Compound; Symmetry; System; Theory; Height h above the ideal (unrelaxed) step edge [Å]; Lateral offset from the unrelaxed step edge toward the lower terrace [Å]; Nearest C–Rh separation [Å]
Rh (metallic rhodium); Fm-3m, No. 225; atomic C_ads on the (111) face, non-reconstructed (332) vicinal, 12.3 Å terraces between close-packed type-B steps with triangular microfacets, C binding to 2 Rh on the step edge and 1 at the step bottom, C–C spacing 8.0 Å along the step; GGA-PBEsol; -0.25; 1.26; 1.89